First-principles data

Compound	Space group	Case	Method	Remark	Specific surface energy [J m-2]
Al$_{4}$CoIr$_{2}$(0001)	R-3m	6.6 Å film	optB86b-vdW	doubtful: it includes the strain energy of another functional's geometry	1.75